Task: estimate the r2SCAN+rVV10 result for a (100) slab of Rb2MgCl2Br2 in I4/mmm (12.5 Å slab) (remark: doubtful: it includes the strain energy of another functional's geometry).
Answer: E_surf 0.3 J/m^2

Q: What does r²SCAN give for the (010) surface of In5PAsSb3 in Imm2 (4.5 Å film)?
A: The E_surf is 0.4 J/m^2.

Task: estimate the rev-vdW-DF2 result for a (101) slab of BaCaPb in P4/nmm (4.4 Å slab).
Answer: E_surf 0.6 J/m^2

Task: estimate the HSE result for a (101) slab of NaPoSe2 in I41/amd (16.0 Å slab) (remark: doubtful: it includes the strain energy of another functional's geometry).
Answer: E_surf 0.2 J/m^2

Q: What does HSE give for a (100) slab of MgCd2Hg2Se5 in I-4m2 (6.5 Å slab) (remark: doubtful: it includes the strain energy of another functional's geometry)?
A: The E_surf is 0.3 J/m^2.

Task: estimate the r²SCAN result for a (110) slab of TiMoGe4 in F222 (6.4 Å slab).
Answer: E_surf 1.2 J/m^2

Task: estimate the GGA-PBEsol result for a (110) slab of RhCoZnAl in F-43m (10.3 Å slab).
Answer: E_surf 2.2 J/m^2

Q: What does HSE give for a (100) slab of Fe2Pd3Ni in C2/m (11.8 Å slab) (remark: doubtful: it includes the strain energy of another functional's geometry)?
A: The E_surf is 1.7 J/m^2.

Q: What does EAM (force field) give for a (100) slab of Fe4Pt2Pd3 in C2/m (4.0 Å slab)?
A: The E_surf is 2.4 J/m^2.

Task: estimate the GGA-PBEsol result for a (10-10) slab of Fe2Ge in P-62m (17.1 Å slab).
Answer: E_surf 2.1 J/m^2

Task: estimate the GGA-PBEsol result for a (001) slab of HfFeGe in P4/nmm (18.7 Å slab).
Answer: E_surf 1.2 J/m^2

Task: estimate the PET-OMat-S (machine-learned potential) result for the (110) surface of YSc2Ni3 in P4/mmm (9.0 Å film).
Answer: E_surf 1.0 J/m^2

Task: estimate the WC result for a (110) slab of RbCl2F in P4/mmm (11.2 Å slab).
Answer: E_surf 0.1 J/m^2

Task: estimate the GGA-PBEsol result for a (100) slab of Pd5Zn2Si in Pbam (10.7 Å slab).
Answer: E_surf 1.6 J/m^2

Task: estimate the GGA-PBEsol result for a (010) slab of Sr2N2F in C2/c (4.2 Å slab).
Answer: E_surf 0.8 J/m^2

Q: What does GGA-PBEsol give for a (10-10) slab of MoVC2 in P-3m1 (9.9 Å slab)?
A: The E_surf is 2.2 J/m^2.

Q: What does r2SCAN+D3(BJ)-ATM give for a (110) slab of Ba2AuCu in Amm2 (9.7 Å slab) (remark: doubtful: it includes the strain energy of another functional's geometry)?
A: The E_surf is 0.6 J/m^2.

Task: estimate the r²SCAN result for a (110) slab of MnPtCuAl in F-43m (8.5 Å slab).
Answer: E_surf 1.5 J/m^2

Q: What does GGA-PBEsol give for a (110) slab of Pd2In in C2/m (11.1 Å slab)?
A: The E_surf is 1.6 J/m^2.

Task: estimate the r2SCAN+rVV10 result for a (101) slab of LiYS2 in I41/amd (9.7 Å slab).
Answer: E_surf 0.7 J/m^2

Q: What does BLYP give for a (100) slab of In2AlAs3 in C2 (18.9 Å slab) (remark: doubtful: it includes the strain energy of another functional's geometry)?
A: The E_surf is 0.5 J/m^2.

Q: What does r2SCAN+rVV10 give for a (11-20) slab of Ru5Ni3 in P-6m2 (6.6 Å slab) (remark: doubtful: it includes the strain energy of another functional's geometry)?
A: The E_surf is 3.4 J/m^2.

Q: What does mBEEF give for a (11-20) slab of MgScS2 in R-3m (3.6 Å slab) (remark: doubtful: it includes the strain energy of another functional's geometry)?
A: The E_surf is 0.8 J/m^2.

Q: What does r²SCAN give for a (100) slab of Ca3Zn in Pnma (11.8 Å slab)?
A: The E_surf is 0.6 J/m^2.

Q: What does PBEsol+SOC give for a (110) slab of NbMnIrAl in F-43m (4.3 Å slab)?
A: The E_surf is 2.4 J/m^2.

Q: What does r²SCAN give for a (001) slab of MgScNi in Cmcm (7.5 Å slab)?
A: The E_surf is 1.4 J/m^2.

Task: estimate the r²SCAN result for a (110) slab of MnFe2PdNi2 in P4/mmm (5.5 Å slab).
Answer: E_surf 2.0 J/m^2

Task: estimate the PET-OMAD-S (machine-learned potential) result for a (100) slab of SrPd2P4 in I4/mmm (6.9 Å slab).
Answer: E_surf 0.7 J/m^2

Q: What does HSE give for a (11-20) slab of CuTiGe in P63mc (8.1 Å slab) (remark: doubtful: it includes the strain energy of another functional's geometry)?
A: The E_surf is 1.7 J/m^2.

Task: estimate the HSE result for a (0001) slab of ScPt3Ga3 in R-3 (11.7 Å slab) (remark: doubtful: it includes the strain energy of another functional's geometry).
Answer: E_surf 1.3 J/m^2

Task: estimate the PET-OMat-S (machine-learned potential) result for a (010) slab of K2ThAu2Te4 in C2/m (9.1 Å slab).
Answer: E_surf 0.4 J/m^2

Q: What does r²SCAN give for the (110) surface of Ba2LaAu in P4mm (13.8 Å film)?
A: The E_surf is 0.4 J/m^2.